Computed values

monoclinic Rh2Pt5 [C2/m, No. 12], (100) surface, slab thickness = 8.6 Å by PET-MAD-S 1.6 (machine-learned potential) -> surface energy per unit area 2.29 J/m2